crystal  space group  case  method  remark  ΔE<sub>sub</sub> [eV]
trigonal Sn<sub>4</sub>PtS<sub>10</sub>  P-3m1, no. 164  Se replacing S (Se<sub>S</sub>) (site 3 of 5), 1 in 30  rVV10  -  0.35
triclinic Pb<sub>8</sub>Sn<sub>2</sub>Se<sub>5</sub>Te<sub>5</sub>  P1, no. 1  S replacing Te (S<sub>Te</sub>) (site 2 of 5), 1 in 10  PBEsol  -  -0.14
infinite-layer SrCuO<sub>2</sub>  -  Pb replacing Sr (Pb<sub>Sr</sub>), 1 in 8  LDA  doubtful: it includes the strain energy of another functional's geometry  4.18
orthorhombic Zr<sub>4</sub>AlN<sub>2</sub>  Cmcm, no. 63  O replacing N (O<sub>N</sub>), 1 in 8  HSE06  -  -1.40